Calculated properties

crystal  space group  system  functional  remark  result
TaZrN  P4/nmm, No. 129  (001)-oriented surface  DFT (r2SCAN)  -  r²SCAN ΔE$_{ads}$(F) -1.639 eV
AlV$_5$C$_2$  Immm, No. 71  -  DFT (r2SCAN)  -  bulk elastic modulus 224 GPa
Ir$_8$Ni$_7$La$_{16}$PbO$_{48}$  P$\bar{1}$, No. 2  -  r2SCAN+U  -  shear modulus of elasticity 53 GPa; tensile modulus 144 GPa
ordered Sc$_{0.25}$Al$_{0.75}$N  Cm, No. 8  nickel substitutional on aluminum (Ni$_\text{Al}$)  r2SCAN, against HSE06's band edges  -  donor depth below E$_c$ 4.00 eV; acceptor energy level E$_A$ measured from the top of the valence band 2.38 eV; depth of the deepest CTL from the closest band edge 2.38 eV; defect emission peak energy 2.09 eV; classical capture barrier height in the configuration coordinate diagram 1.97 eV
ZrVMo  Imma  (211) surface  DFT (r2SCAN)  -  E$_{surf}$ 2.44 J/m2
rock-salt YP  Fm-3m  (100) surface  r2SCAN+rVV10  -  work function Φ 4.11 eV
Zn$_{12}$Mg$_3$PbTe$_{16}$  I$\bar{4}$m2, No. 119  -  HSEsol  -  formation energy -0.61 eV atom⁻¹
InRbTe  Pnma, No. 62  -  rev-vdW-DF2  -  volume per atom 39.4 Å³/atom
Fe$_4$YGe$_2$  Pnnm, No. 58  -  r2SCAN+rVV10  -  calculated density 7.28 g cm⁻³; energy above the lowest-energy combination of other phases 45 meV per atom; cohesion energy 4.91 eV atom⁻¹; N(E$_F$) 0.45 per eV per atom
Mo$_{12}$Gd$_7$LaO$_{48}$  Cm, No. 8  -  DFT (r2SCAN)  the magnetic order is undecided  maximum local moment m$_{max}$ 6.86 μB; saturation magnetisation μ_0M_s 0.07 T; lowest energy among non-FM spin configurations, referenced to FM 0.0 meV per magnetic atom
Y2AgSe  Cmcm  -  r2SCAN+rVV10  -  formation energy -1.19 eV atom⁻¹
ZrFeP  Pnma  (013) surface, no spin  DFT-PBEsol  -  work function Φ 3.88 eV